First-principles data

Calculations on the initial uptake of Mo(CO)6 with no inhibitor on bare molybdenum(110) versus amorphous Ta2O5, OH coverage 4.7 nm⁻² (under 10 Pa of precursor) with transition-state theory on optB88-vdW//r2SCAN+rVV10 (no better than guessing on published processes) (remark: r2SCAN+rVV10 missed its lab check on sticking probabilities; first steps on ideal surfaces, not a film's selectivity; one patch of a glass that a learned potential made; the slab has a lower form; this approach missed its lab check on selectivity; uptake on Mo(110) may be too high) yield a lg of the substrate-to-substrate uptake rate ratio, Mo(110) divided by Ta2O5, T = 150 °C of 9.4, a lg of the substrate-to-substrate uptake rate ratio, Mo(110) divided by Ta2O5, T = 250 °C of 8.5 and a lg of the substrate-to-substrate uptake rate ratio, Mo(110) divided by Ta2O5, T = 350 °C of 7.8.